{"compound": "GeSb4S7", "space_group": "No. 11", "method": "r2SCAN + SOC", "valence-band spin splitting Δv [meV]": 0.00, "linear spin-splitting coefficient for holes [eV Å]": 0.00, "energy separation of the spin-split conduction bands [meV]": 0.00, "conduction-band spin-splitting coefficient α [eV Å]": 0.00}
{"compound": "Cs2BO2(OH)", "space_group": "No. 62", "method": "r2SCAN + SOC", "valence-band spin splitting Δv [meV]": 0.00, "linear spin-splitting coefficient for holes [eV Å]": 0.00, "energy separation of the spin-split conduction bands [meV]": 0.00, "conduction-band spin-splitting coefficient α [eV Å]": 0.00}
{"compound": "ordered Cs1.5K0.5HgH4", "space_group": "No. 164", "method": "r2SCAN + SOC", "valence-band spin splitting Δv [meV]": 0.00, "linear spin-splitting coefficient for holes [eV Å]": 0.00, "energy separation of the spin-split conduction bands [meV]": 0.00, "conduction-band spin-splitting coefficient α [eV Å]": 0.00}
{"compound": "BaTcO4Br", "space_group": "No. 12", "method": "r2SCAN + SOC", "valence-band spin splitting Δv [meV]": 0.00, "linear spin-splitting coefficient for holes [eV Å]": 0.00, "energy separation of the spin-split conduction bands [meV]": 0.00, "conduction-band spin-splitting coefficient α [eV Å]": 0.00}
{"compound": "Na2Ga2GeSe6", "space_group": "Fdd2", "method": "r2SCAN + SOC", "valence-band spin splitting Δv [meV]": 0.00, "linear spin-splitting coefficient for holes [eV Å]": 0.09, "energy separation of the spin-split conduction bands [meV]": 0.00}
{"compound": "K2SbF5", "space_group": "Cmcm", "method": "r2SCAN + SOC", "valence-band spin splitting Δv [meV]": 0.00, "linear spin-splitting coefficient for holes [eV Å]": 0.00, "energy separation of the spin-split conduction bands [meV]": 0.00, "conduction-band spin-splitting coefficient α [eV Å]": 0.00}
{"compound": "LaAgSeS", "space_group": "No. 166", "method": "r2SCAN + SOC", "valence-band spin splitting Δv [meV]": 0.00, "linear spin-splitting coefficient for holes [eV Å]": 0.00, "energy separation of the spin-split conduction bands [meV]": 0.00, "conduction-band spin-splitting coefficient α [eV Å]": 0.00}
{"compound": "Cs2TeAt6", "space_group": "No. 225", "method": "r2SCAN + SOC", "valence-band spin splitting Δv [meV]": 0.00, "linear spin-splitting coefficient for holes [eV Å]": 0.00, "energy separation of the spin-split conduction bands [meV]": 0.00, "conduction-band spin-splitting coefficient α [eV Å]": 0.00}
{"compound": "ordered Cs0.5K1.5MgSn", "space_group": "No. 6", "method": "r2SCAN + SOC", "valence-band spin splitting Δv [meV]": 1, "energy separation of the spin-split conduction bands [meV]": 8, "conduction-band spin-splitting coefficient α [eV Å]": 0.39}
{"compound": "BaYAgO3", "space_group": "No. 11", "method": "r2SCAN + SOC", "valence-band spin splitting Δv [meV]": 0.00, "linear spin-splitting coefficient for holes [eV Å]": 0.00, "energy separation of the spin-split conduction bands [meV]": 0.00, "conduction-band spin-splitting coefficient α [eV Å]": 0.00}
{"compound": "α-tellurium monoiodide", "method": "r2SCAN + SOC", "valence-band spin splitting Δv [meV]": 0.00, "linear spin-splitting coefficient for holes [eV Å]": 0.00, "energy separation of the spin-split conduction bands [meV]": 0.00, "conduction-band spin-splitting coefficient α [eV Å]": 0.00}
{"compound": "Cs2NbSe2S", "space_group": "No. 12", "method": "r2SCAN + SOC", "valence-band spin splitting Δv [meV]": 0.00, "linear spin-splitting coefficient for holes [eV Å]": 0.00, "energy separation of the spin-split conduction bands [meV]": 0.00, "conduction-band spin-splitting coefficient α [eV Å]": 0.00}
{"compound": "KAcHfO4", "space_group": "No. 107", "method": "r2SCAN + SOC", "valence-band spin splitting Δv [meV]": 81, "energy separation of the spin-split conduction bands [meV]": 0.00}
{"compound": "C4H13Cl2N5O2", "space_group": "No. 15", "method": "r2SCAN + SOC", "valence-band spin splitting Δv [meV]": 0.00, "linear spin-splitting coefficient for holes [eV Å]": 0.00, "energy separation of the spin-split conduction bands [meV]": 0.00, "conduction-band spin-splitting coefficient α [eV Å]": 0.00}
{"compound": "BaPdO3", "space_group": "No. 166", "method": "r2SCAN + SOC", "valence-band spin splitting Δv [meV]": 0.00, "linear spin-splitting coefficient for holes [eV Å]": 0.00, "energy separation of the spin-split conduction bands [meV]": 0.00, "conduction-band spin-splitting coefficient α [eV Å]": 0.00}
{"compound": "Ba4SnS5", "space_group": "No. 79", "method": "r2SCAN + SOC", "valence-band spin splitting Δv [meV]": 0.00, "energy separation of the spin-split conduction bands [meV]": 0.00}
{"compound": "AgV3O8", "space_group": "P21/m", "method": "r2SCAN + SOC", "valence-band spin splitting Δv [meV]": 0.00, "linear spin-splitting coefficient for holes [eV Å]": 0.00, "energy separation of the spin-split conduction bands [meV]": 0.00, "conduction-band spin-splitting coefficient α [eV Å]": 0.00}
{"compound": "C6H17BClN", "space_group": "P21", "method": "r2SCAN + SOC", "valence-band spin splitting Δv [meV]": 1, "energy separation of the spin-split conduction bands [meV]": 0.00}
{"compound": "C2H8N8O6", "space_group": "P-1", "method": "r2SCAN + SOC", "valence-band spin splitting Δv [meV]": 0.00, "linear spin-splitting coefficient for holes [eV Å]": 0.00, "energy separation of the spin-split conduction bands [meV]": 0.00, "conduction-band spin-splitting coefficient α [eV Å]": 0.00}
{"compound": "silicon diselenide", "space_group": "No. 14", "method": "r2SCAN + SOC", "valence-band spin splitting Δv [meV]": 0.00, "linear spin-splitting coefficient for holes [eV Å]": 0.00, "energy separation of the spin-split conduction bands [meV]": 0.00, "conduction-band spin-splitting coefficient α [eV Å]": 0.00}
{"compound": "As2Se2Cl", "space_group": "No. 2", "method": "r2SCAN + SOC", "valence-band spin splitting Δv [meV]": 0.00, "linear spin-splitting coefficient for holes [eV Å]": 0.00, "energy separation of the spin-split conduction bands [meV]": 0.00, "conduction-band spin-splitting coefficient α [eV Å]": 0.00}
{"compound": "CdBe4Te5", "space_group": "No. 119", "method": "r2SCAN + SOC", "valence-band spin splitting Δv [meV]": 1, "linear spin-splitting coefficient for holes [eV Å]": 0.12, "energy separation of the spin-split conduction bands [meV]": 0.00}
{"compound": "BeSnN2", "space_group": "No. 33", "method": "r2SCAN + SOC", "valence-band spin splitting Δv [meV]": 0.00, "energy separation of the spin-split conduction bands [meV]": 0.00}
{"compound": "CaLa4Si3O13", "space_group": "No. 173", "method": "r2SCAN + SOC", "valence-band spin splitting Δv [meV]": 0.00, "energy separation of the spin-split conduction bands [meV]": 0.00}